Computed values

- baddeleyite-type hafnium oxide, N incorporated on the O sublattice (N_O), at the O site with 4 Hf neighbors (average distance 2.20 Å), spin moment 1 μB in the 0 charge state and 0 μB in the -1 charge state, with the 0 charge state in a metastable structure: HISS (remark: one charge is never the lowest (negative U); the host also self-traps holes; such values missed their lab check) emission linewidth at 0 K for hole capture by the -1 charge state 0.52 eV